Simulation summary

Ba2BiPtO6 (space group No. 225) by r2SCAN → magnetisation 0.045 T, spin polarisation at Fermi level -63 %
NbV5Mo2 (space group No. 139) by r2SCAN → magnetisation 0.22 T, spin polarisation at Fermi level -30 %
EuScSb (space group I4/mmm) by r²SCAN+rVV10 → magnetisation 1.12 T, spin polarisation at Fermi level 75 %
C10H20CuN2O4 (space group No. 1) by r²SCAN+rVV10 → magnetisation 0.041 T
Sc2TaFe (space group No. 99) by r2SCAN → magnetisation 0.22 T, spin polarisation at Fermi level -12 %
Ti3TeCl7 (space group No. 156) by r²SCAN+U+rVV10 → magnetisation 0.12 T
NbNiZn2 (space group I4/mmm) by r2SCAN → magnetisation 0.14 T, spin polarisation at Fermi level -26 %
BiSc6O12 (space group R-3) by r2SCAN → magnetisation 0.052 T, spin polarisation at Fermi level -87 %